formula & space group & case & method & remark & result \\
\hline
monoclinic Sn₂PbSi & C2, #5 & - & HSE & - & incompressibility 47 GPa \\
ScIn6GaN8 & P3m1 & - & GGA-PBEsol & - & V/N 14.8 Å3/atom \\
orthorhombic HfMoGe & Pnma, #62 & +1.5% biaxial strain in the (100) plane & r2SCAN+SOC & - & electronic density of states near the Fermi level (within about 0.4 eV) 0.420 states/eV per atom \\
monoclinic Li₄TiSnO₆ & C2/m, #12 & - & WC & doubtful & effective mass of electrons 0.63 mₑ \\
tetragonal VAu₃ & P4/mmm, #123 & - & GGA-PBEsol & not the ground state; doubtful & formation energy from the elements -0.03 eV per atom \\
trigonal NaLi₂AcP₂ & P3̄m1, #164 & - & HSE & - & computed VBM–CBM gap 1.46 eV \\
ScBr2Cl & P1 & - & HLE17 & - & computed minimum direct energy gap 3.202 eV \\
monoclinic Hg₃ZnSeTe₃ & Cm, #8 & - & GGA-PBEsol & - & highest phonon frequency at q = 0 for the cell used in the calculation 187.4 cm-1 \\